PuI3 (Cmcm): calculated and measured properties

### Density
| source | value | notes |
|---|---|---|
| r2SCAN+rVV10 | 6.93 g/cm³ | calculated |
| rVV10 | 6.873 g/cm³ | calculated |
| lab | 6.92 g/cm³ | - |
| lab | 6.936 g/cm³ | - |
| lab | 6.9 g/cm³ | orthorhombic, PuBr3 type |
| lab | 6.84 g/cm³ | 298 K, X-ray |

### Formation energy
| source | value | notes |
|---|---|---|
| rVV10 | -1.594 eV/atom | calculated |
| r2SCAN+D3(BJ) | -1.729 eV/atom | calculated |
| r2SCAN+rVV10 | -1.423 eV/atom | calculated |
| lab | -133 kcal/mol, or -1.44 eV/atom | formation enthalpy, 298 K |